Simulation summary

LAK on r2SCAN geometries gives a Ga atom (bonded to 4 O; 3.62 Å from the defect) at interstitial H (charge -1; as a hydroxyl; nearest metals Ga at 2.3 Å, Ga at 2.8 Å, Ga at 2.8 Å, Ga at 2.8 Å and Ga at 3.2 Å) in amorphous In-Ga oxide (In:Ga = 1:5) (remark: such values missed their lab check; a learned potential made the glass; the structure isn't a minimum in HSE06; metals trap two of the electrons, and in HSE06 such forms are almost never as stable as charge +1; the sign means little, as η is near 1) a quadrupole coupling C_Q of ⁷¹Ga of 26.2 MHz. HSE06 on r2SCAN geometries gives a Ga atom (bonded to 4 O at 1.83 to 1.87 Å) in a-In-Ga-O (cation ratio In:Ga = 3:1) (pristine, quenched model 5) (remark: such values missed their lab check; a learned potential made the glass) a quadrupole coupling C_Q of ⁷¹Ga of 12.7 MHz.